Calculated properties

Formula & Space group & System & Theory & D(E) averaged from about 0.2 eV below to about 0.2 eV above E$_{F}$ [states/eV per atom] & Spin polarization ratio near the Fermi energy [%] & Largest local spin magnetic moment μ$_{spin}$ [μB] \\
\hline
Y$_{5}$CoHg$_{4}$ & P4/mmm, no. 123 & external pressure of 0.5 GPa & r²SCAN & 0.641 & 1.82 & 1.624 \\